Compound & Space group & Case & Theory & Remark & Result \\
\hline
MoRu3 & P-6m2 & - & r2SCAN & - & vibrational free energy at 50 K 33 meV atom⁻¹; vibrational free energy at 100 K 30 meV atom⁻¹; vibrational free energy at 200 K 14 meV atom⁻¹; vibrational free energy at 298 K -13 meV atom⁻¹; vibrational free energy at 600 K -139 meV atom⁻¹; vibrational free energy at 1000 K -365 meV atom⁻¹ \\
Li2MgSi & No. 215 & conduction-band electrons & r²SCAN+SOC & The undoped crystal's own electrons and holes change the coefficient by 10 μV/K or more up to 10¹⁹ per cm³ at 600 K and up to 10²⁰ at 900 K, and the second set's often at heavier doping and lower temperature too. Those values, of which some even have their sign reversed, hang on the gap, and on giving electrons and holes the same relaxation time. r2SCAN usually makes a gap too narrow. HSE06 gives these bands a gap of 0.49 eV & thermoelectric power (TEP) at 900 K with doping of 1e+18 per cubic centimetre 81 μV K⁻¹; thermoelectric power (TEP) at 900 K with doping of 1e+19 per cubic centimetre 25 μV K⁻¹; thermoelectric power (TEP) at 900 K with doping of 1e+20 per cubic centimetre -200 μV K⁻¹; thermoelectric power (TEP) at 900 K with doping of 1e+21 per cubic centimetre -94 μV K⁻¹ \\